DFT results

When a pair of neutral W and Bi atoms in vacuum (b = 0 trajectory on the lowest electronic state found, as a function of relative translational energy) is calculated with scalar-relativistic Hartree-Fock (remark: not checked against measurements), the distance of closest approach (at 300 eV) is 1.046 Å, the distance of closest approach (at 1000 eV) is 0.790 Å and the distance of closest approach (at 3000 eV) is 0.594 Å.

We ran scalar-relativistic LDA on an isolated pair of neutral F and Lu atoms (lowest electronic state found, head-on collision, by centre-of-mass energy) (remark: not checked against measurements) and found that its distance of closest approach (at 1 eV) is 1.361 Å, its distance of closest approach (at 3 eV) is 1.328 Å, its distance of closest approach (at 10 eV) is 1.240 Å, its distance of closest approach (at 30 eV) is 1.092 Å, its distance of closest approach (at 100 eV) is 0.878 Å and its distance of closest approach (at 300 eV) is 0.685 Å.

We ran scalar-relativistic Hartree-Fock on an isolated pair of neutral Ta and Tl atoms (lowest electronic state found, head-on collision, by centre-of-mass energy) (remark: not checked against measurements; lacks spin-orbit coupling, which matters here) and found that its distance of closest approach (at 1 eV) is 2.338 Å, its distance of closest approach (at 3 eV) is 2.153 Å, its distance of closest approach (at 10 eV) is 1.885 Å, its distance of closest approach (at 30 eV) is 1.600 Å and its distance of closest approach (at 100 eV) is 1.285 Å.

When an isolated pair of neutral N and Ar atoms (lowest electronic state found, head-on collision, by centre-of-mass energy) is calculated with scalar-relativistic Hartree-Fock (remark: not checked against measurements), the distance of closest approach (at 1 eV) is 2.249 Å, the distance of closest approach (at 3 eV) is 1.901 Å, the distance of closest approach (at 10 eV) is 1.284 Å, the distance of closest approach (at 30 eV) is 0.990 Å, the distance of closest approach (at 100 eV) is 0.753 Å and the distance of closest approach (at 300 eV) is 0.539 Å.

We ran scalar-relativistic LDA on a pair of neutral Ge and As atoms in vacuum (b = 0 trajectory on the lowest electronic state found, as a function of relative translational energy) (remark: not checked against measurements) and found that its distance of closest approach (at 1 eV) is 1.642 Å, its distance of closest approach (at 3 eV) is 1.584 Å, its distance of closest approach (at 10 eV) is 1.452 Å, its distance of closest approach (at 30 eV) is 1.261 Å, its distance of closest approach (at 100 eV) is 1.012 Å and its distance of closest approach (at 300 eV) is 0.801 Å.

When a pair of neutral Cd and Sn atoms in vacuum (b = 0 trajectory on the lowest electronic state found, as a function of relative translational energy) is calculated with scalar-relativistic ωB97M-V (remark: not checked against measurements), the distance of closest approach (at 1000 eV) is 0.721 Å and the distance of closest approach (at 3000 eV) is 0.521 Å.

When a pair of neutral Co and Kr atoms in vacuum (b = 0 trajectory on the lowest electronic state found, as a function of relative translational energy) is calculated with scalar-relativistic PBE0 (remark: not checked against measurements), the distance of closest approach (at 1 eV) is 2.158 Å, the distance of closest approach (at 3 eV) is 1.848 Å, the distance of closest approach (at 10 eV) is 1.544 Å, the distance of closest approach (at 30 eV) is 1.290 Å, the distance of closest approach (at 100 eV) is 1.017 Å and the distance of closest approach (at 300 eV) is 0.800 Å.

We ran scalar-relativistic CCSD(T) on a pair of neutral Br and Tc atoms in vacuum (b = 0 trajectory on the lowest electronic state found, as a function of relative translational energy) (remark: not checked against measurements) and found that its distance of closest approach (at 1 eV) is 1.847 Å, its distance of closest approach (at 3 eV) is 1.770 Å, its distance of closest approach (at 10 eV) is 1.613 Å, its distance of closest approach (at 30 eV) is 1.397 Å, its distance of closest approach (at 100 eV) is 1.133 Å and its distance of closest approach (at 300 eV) is 0.888 Å.

When a pair of neutral Mn and Sr atoms in vacuum (b = 0 trajectory on the lowest electronic state found, as a function of relative translational energy) is calculated with scalar-relativistic r2SCAN (remark: not checked against measurements), the distance of closest approach (at 1 eV) is 2.209 Å, the distance of closest approach (at 3 eV) is 1.844 Å, the distance of closest approach (at 10 eV) is 1.544 Å, the distance of closest approach (at 30 eV) is 1.289 Å, the distance of closest approach (at 100 eV) is 1.025 Å and the distance of closest approach (at 300 eV) is 0.804 Å.

When an isolated pair of neutral Xe and Hg atoms (lowest electronic state found, head-on collision, by centre-of-mass energy) is calculated with scalar-relativistic Hartree-Fock (remark: not checked against measurements), the distance of closest approach (at 1000 eV) is 0.787 Å and the distance of closest approach (at 3000 eV) is 0.576 Å.

We ran scalar-relativistic MP2 on a pair of neutral Ga and Rb atoms in vacuum (b = 0 trajectory on the lowest electronic state found, as a function of relative translational energy) (remark: not checked against measurements) and found that its distance of closest approach (at 1000 eV) is 0.608 Å and its distance of closest approach (at 3000 eV) is 0.4226 Å.

When a pair of neutral Ar and In atoms in vacuum (b = 0 trajectory on the lowest electronic state found, as a function of relative translational energy) is calculated with scalar-relativistic MP2 (remark: not checked against measurements), the distance of closest approach (at 1000 eV) is 0.588 Å and the distance of closest approach (at 3000 eV) is 0.3973 Å.